Calculated properties

formula, symmetry, case, theory, result
GaSnSb, P-3m1, "+3% uniaxial strain along [1-100], other dimensions held", MACE-MPA-0 (machine-learned potential), lowest ω_opt(Γ) (< 0 if imaginary) 20.62 cm^-1
intermetallic TiTaZrAl5, No. 123, -, r2SCAN+rVV10, average volume per atom 16.6 Å^3/atom
As5 B1 Ga3 In1, No. 160, -, DFT-r2SCAN, average volume per atom 22.1 Å^3/atom
SnB2TiO6, R-3, "+1.6% biaxial strain in the (11-20) plane, other dimensions held", DFT-HSE06, theoretical min. direct gap 3.453 eV